Calculations on TaSeS (Pm, no. 6) with vdW-DF-cx (remark: doubtful: it includes the strain energy of another functional's geometry) yield an energy of mixing ΔE_mix (reference states: TaSe2 and TaS2, both in space group R3m) of -2.322 meV/atom.